Simulation summary

pristine anatase TiO2(101), Ti atom (bonded to 4 Cl, and to 2 O of the surface) of intact adsorbed TiCl4, coverage 0.86 per nm² by r²SCAN ΔSCF on r²SCAN+rVV10 geometries (remark: its lab check passed, but had no case like this; its calibration, in a metal, may not carry over; less sure for a transition metal in a compound) => Ti 2p3/2 binding energy (referenced to the vacuum level of the adsorbate-free surface, calibrated to one measured line) 463.38 eV